DFT results

NbAlF5 in Immm; mBEEF (remark: doubtful: a missing or small moment may come from starting with too little spin, or none); average DOS within approximately ±0.2 eV of the Fermi level 0.980 states/eV per atom
ScCu2TaO6 in R3; PBEsol (remark: doubtful); average DOS within approximately ±0.2 eV of the Fermi level 0.427 states/eV per atom; spin polarisation in the vicinity of the Fermi level -62.62 %; Hill shear modulus 32.71 GPa; Hill Young's modulus EH 92.66 GPa; single-crystal elastic constant C11 255.6 GPa; single-crystal elastic constant C12 169.5 GPa